Simulation summary

According to GGA-PBEsol, cadmium incorporated on the germanium sublattice in pyrite-type GeN₂ (on 1 of 8 sublattice sites) has an energy of substitution of 3.58 eV.
At the r2SCAN+SOC level, Cd substituting for Mg (12-fold site) in Mg6ZnIn2 in P-62m (1 in 18) (remark: doubtful: it includes the strain energy of another functional's geometry) shows an energy of substitution of 0.14 eV.
At the GGA-PBEsol level, iodine incorporated on the chlorine sublattice in strontium copper oxychloride in No. 139 (on 1 of 10 sublattice sites) shows an energy of substitution of 1.43 eV.
At the PET-MAD-S 1.6 (machine-learned potential) level, mercury incorporated on the zinc sublattice (site 1 of 2) in MgZnO₂ in No. 51 (on 1 of 8 sublattice sites) shows an energy of substitution of 3.88 eV.
At the r2SCAN+rVV10 level, lead incorporated on the tin sublattice in Sn₂Si₃C₂Ge₃ in No. 5 (on 1 of 6 sublattice sites) (remark: doubtful: it includes the strain energy of another functional's geometry) shows an energy of substitution of 0.77 eV.
According to GGA-PBEsol, cobalt incorporated on the nickel sublattice (site 1 of 2) in TiNi₂ in No. 194 (on 1 of 24 sublattice sites) has an energy of substitution of 0.16 eV.
According to MS-PBEl, lead incorporated on the tantalum sublattice in TaPd in No. 129 (on 1 of 16 sublattice sites) (remark: doubtful: it includes the strain energy of another functional's geometry) has an energy of substitution of 1.24 eV.
At the PET-OMAD-S (machine-learned potential) level, hafnium incorporated on the yttrium sublattice (site 3 of 3) in Y₅ScN₆ in No. 12 (on 1 of 15 sublattice sites) shows an energy of substitution of -0.86 eV.
According to GGA-PBEsol, calcium incorporated on the strontium sublattice in double perovskite strontium aluminum tantalate in No. 225 (on 1 of 8 sublattice sites) has an energy of substitution of 0.33 eV.
According to DFT-LDA, gallium incorporated on the platinum sublattice (next to 6 Se) in Pt₄S₄Se₃Te in No. 156 (on 1 of 12 sublattice sites) (remark: doubtful: it includes the strain energy of another functional's geometry) has an energy of substitution of -0.69 eV.
At the HSE level, cadmium incorporated on the silver sublattice in Ca₃Ag₂Zn in No. 12 (on 1 of 8 sublattice sites) shows an energy of substitution of -0.10 eV.
According to r2SCAN+SOC, indium incorporated on the cadmium sublattice in CdHg₃Se₄ in No. 121 (on 1 of 4 sublattice sites) (remark: doubtful: it includes the strain energy of another functional's geometry) has an energy of substitution of 0.32 eV.
At the MACE-MPA-0 (machine-learned potential) level, platinum incorporated on the zinc sublattice in kesterite Cu₂ZnGeTe₄ (on 1 of 4 sublattice sites) shows an energy of substitution of 0.69 eV.
At the HSE06+D3(BJ) level, bismuth incorporated on the molybdenum sublattice (next to 5 S and 1 Te) in W₂Mo₂S₇Te in No. 6 (on 1 of 4 sublattice sites) shows an energy of substitution of 6.65 eV.
According to optB88-vdW, sulfur incorporated on the tellurium sublattice in VPt₂Se₄Te₂ in No. 12 (on 1 of 6 sublattice sites) (remark: doubtful: it includes the strain energy of another functional's geometry) has an energy of substitution of -1.12 eV.
At the HSE level, silver incorporated on the zinc sublattice in LaZnIn in No. 186 (on 1 of 8 sublattice sites) shows an energy of substitution of 0.44 eV.